First-principles data

compound & case & theory & remark & effective correlation energy U (negative for negative-U behavior), charge state +1 [eV] \\
\hline
regular O atom (as a self-trapping site) near the interface of amorphous HfO2 on amorphous InGaZn4O7 & site in the amorphous HfO$_{2}$ film, 3.7 Å off interface 1, CN = 2 (Hf) & HISS & one site in one model; the same calculation in HSE06 missed its lab check & 0.00 \\